DFT results

vdW-DF-cx predicts that TaVAl6 [Cmmm] has a density of states N(E) averaged over approximately EF ± 0.4 eV of 0.239 states/eV per atom.

HSE12 predicts that La5ZnPb3 [P6_3/mcm] has a density of states N(E) averaged over approximately EF ± 0.4 eV of 0.755 states/eV per atom.

DFT (LDA) predicts that InGaNAs [Pm] has a density of states N(E) averaged over approximately EF ± 0.4 eV of 0.140 states/eV per atom.

HISS predicts that Ti7Ni6 [R-3m] ((0001)-plane biaxial strain: +1.5%, cell clamped out of plane) has a density of states N(E) averaged over approximately EF ± 0.4 eV of 0.848 states/eV per atom.

DFT-PBEsol gives CoNi3Au2Sn8 [Pm] a density of states N(E) averaged over approximately EF ± 0.4 eV of 0.389 states/eV per atom.

DFT-PBEsol predicts that Fe2Co9Pd [P3m1] (+1% uniaxial deformation along [0001]) (remark: doubtful) has a density of states N(E) averaged over approximately EF ± 0.4 eV of 1.075 states/eV per atom.

DFT-r2SCAN predicts that Ba5Sr3Ca2Zn2 [I4mm] (I4mm order with 47% unlike pairs) has a density of states N(E) averaged over approximately EF ± 0.4 eV of 1.147 states/eV per atom and an energy per atom referenced to the Imm2 atomic arrangement of -9.057 meV atom⁻¹.

DFT-HSE06 gives GaBiS2 [C2/c] a density of states N(E) averaged over approximately EF ± 0.4 eV of 0.085 states/eV per atom.

AM05 predicts that TiRu6Si5 [Cmmm] has a density of states N(E) averaged over approximately EF ± 0.4 eV of 0.204 states/eV per atom.

DFT-PBEsol gives ordered Ge1.25Si1.75C [Pm] (+1% uniaxial deformation along [001]) a density of states N(E) averaged over approximately EF ± 0.4 eV of 0.122 states/eV per atom, a strain energy per atom of 0.708 meV atom⁻¹ and a σ_uniaxial (tensile > 0) of 1.541 GPa.

AM05 gives Sr4MgZn3 [Cmmm] a density of states N(E) averaged over approximately EF ± 0.4 eV of 0.708 states/eV per atom.

MS1 gives Ag12In3Bi [Im-3m] (-3.6% uniaxial strain along [001]) (remark: doubtful: the k-mesh, or the interpolation on it, may be too coarse) a density of states N(E) averaged over approximately EF ± 0.4 eV of 0.297 states/eV per atom.

rVV10 gives NbSn4S6Se4 [P3m1] (sheared by +3.6% between the [11-20] and [1-100] axes) a density of states N(E) averaged over approximately EF ± 0.4 eV of 0.231 states/eV per atom, a strain energy per atom of 3.938 meV atom⁻¹ and a τ of 1.435 GPa.

DFT-r2SCAN predicts that La2Pd3PtAgGa3 [Cm] ((001)-plane biaxial strain: -3%, cell clamped out of plane) (remark: doubtful: it relaxed to a cell whose proportions differ from the given one's by over 8%) has a density of states N(E) averaged over approximately EF ± 0.4 eV of 0.542 states/eV per atom, a strain energy per atom of 26.52 meV atom⁻¹ and an average in-plane stress (σxx + σyy)/2 (tensile > 0) of -7.358 GPa.

DFT-PBEsol predicts that Mn8Co10NiPd [I4/mmm] (+2.4% (001) biaxial strain) has a density of states N(E) averaged over approximately EF ± 0.4 eV of 1.186 states/eV per atom, a degree of spin polarisation around EF of 21.52 %, a maximum local spin moment of 2.736 μ_B, a strain energy per atom of 10.14 meV atom⁻¹ and an average in-plane stress (σxx + σyy)/2 (tensile > 0) of 5.945 GPa.

optPBE-vdW gives ZrRu2Si3 [I4/mmm] a density of states N(E) averaged over approximately EF ± 0.4 eV of 0.707 states/eV per atom.

DFT-HSE06 predicts that V2ZrPd4Ge2Si2 [Immm] (with the lattice vectors of Hf2ZrPd4Ge2Si2) has a density of states N(E) averaged over approximately EF ± 0.4 eV of 0.457 states/eV per atom.

DFT-HSE06 predicts that Fe3CoPd2Ni6 [P4mm] (+1% (110) biaxial strain) has a density of states N(E) averaged over approximately EF ± 0.4 eV of 0.278 states/eV per atom, a degree of spin polarisation around EF of -24.53 % and a maximum local spin moment of 3.572 μ_B.

DFT-PBEsol gives ordered Ba2Ir2GaSi0.5Ge0.5 [I4mm] a density of states N(E) averaged over approximately EF ± 0.4 eV of 0.532 states/eV per atom.

DFT-PBEsol gives NiVO4 [Imma] (+2.4% (001) biaxial strain) a density of states N(E) averaged over approximately EF ± 0.4 eV of 0.523 states/eV per atom, a degree of spin polarisation around EF of 9.81 % and a maximum local spin moment of 0.173 μ_B.

rev-vdW-DF2 predicts that VSn3S3Se5 [Pm] (remark: doubtful: the average over energy may be far from the value at the Fermi level itself, and can even change the other way) has a density of states N(E) averaged over approximately EF ± 0.4 eV of 0.350 states/eV per atom.

DFT-PBEsol gives Al4Nb3C6 [R-3m] a density of states N(E) averaged over approximately EF ± 0.4 eV of 0.257 states/eV per atom.

DFT-r2SCAN predicts that MoCo3 [R-3m] has a density of states N(E) averaged over approximately EF ± 0.4 eV of 0.721 states/eV per atom, a degree of spin polarisation around EF of 0.38 % and a maximum local spin moment of 0.890 μ_B.

DFT-r2SCAN predicts that Ru4PtNi [Pm] (atomic ordering with Pm symmetry) has a density of states N(E) averaged over approximately EF ± 0.4 eV of 1.123 states/eV per atom and an energy per atom referenced to the Amm2 atomic arrangement of -7.724 meV atom⁻¹.

DFT (LDA) gives Hf10PdPt [C2/m] a density of states N(E) averaged over approximately EF ± 0.4 eV of 1.171 states/eV per atom.

DFT-PBEsol predicts that MgCr3VSe8 [R3m] (on the lattice of MgCr3VS8) (remark: doubtful: this method may have relaxed the cell to another structure than the given one) has a density of states N(E) averaged over approximately EF ± 0.4 eV of 0.452 states/eV per atom, a degree of spin polarisation around EF of -40.82 % and a maximum local spin moment of 0.905 μ_B.

DFT-r2SCAN predicts that Ta4Pd4AgAu3 [C2] (on the lattice of V4Pd4AgAu3) has a density of states N(E) averaged over approximately EF ± 0.4 eV of 0.399 states/eV per atom.

SOGGA11 predicts that CsUCuSe3 [Cmcm] (+1.5% biaxial strain in the (100) plane) has a density of states N(E) averaged over approximately EF ± 0.4 eV of 0.879 states/eV per atom, a degree of spin polarisation around EF of 97.64 % and a maximum local spin moment of 2.031 μ_B.

DFT-PBEsol predicts that Zr4NO [I4_1md] (-1% uniaxial deformation along [001]) (remark: doubtful: the average over energy may be far from the value at the Fermi level itself, and can even change the other way) has a density of states N(E) averaged over approximately EF ± 0.4 eV of 0.493 states/eV per atom.

r2SCAN-L predicts that Hf4Zn2In5 [P2/m] has a density of states N(E) averaged over approximately EF ± 0.4 eV of 0.395 states/eV per atom.

DFT-r2SCAN predicts that Ni2Pd8Ga [C2/m] (FM state) has a density of states N(E) averaged over approximately EF ± 0.4 eV of 0.795 states/eV per atom, a degree of spin polarisation around EF of -39.57 % and a maximum local spin moment of 1.152 μ_B.

WC gives MgCd2Sc6Pb3 [C2/m] a density of states N(E) averaged over approximately EF ± 0.4 eV of 0.995 states/eV per atom.